Computed values

a-InGaZnO₄ cooled at a rate of 3 × 10¹² K/s, O atom (bonded to 3 In and 1 Zn at 1.97 to 2.45 Å), quenched structure 8, no defects / LAK on r²SCAN geometries (remark: such values missed their lab check; a learned potential made the glass; the sign means little, as η is near 1) / ¹⁷O quadrupolar coupling constant C_Q 1.62 MHz
amorphous SiO2 with 4.1 Si-CH3 per nm², reaction SiMe3(NMe2) → SiMe3* + NMe2* (opening one of the surface's Si-O bonds; SiMe3(NMe2) = (dimethylamino)trimethylsilane), 1.45 nm² cell / ωB97M-V//r²SCAN+rVV10 with a CCSD(T) cluster correction (remark: r2SCAN+rVV10 missed its lab check on barriers; a higher saddle may lie on the way; an unconfirmed saddle; may include the release of crowding strain; one patch of a glass that a learned potential made; the slab may have a lower form) / apparent barrier (transition state vs. separated reactants) 0.85 eV